First-principles data

At the HSE06 on r2SCAN geometries level, InGaZnO₄:Ce (R3m, 11.1% substitution on the Zn site, [Ce] = 1.4×10²¹ cm⁻³) (crystalline, Ga and Zn in distinct layers, ordered neutral dopants, lattice constants fixed at pristine r2SCAN values, SOC neglected) (remark: not checked against measurements; unreliable, as the coarse k-mesh may polarize the carriers falsely) shows a magnetic moment per impurity atom of 1 Bohr magnetons, a local magnetic moment of Ce of 0.93 Bohr magnetons and a magnetic moment on the ligands of Ce of -0.02 Bohr magnetons.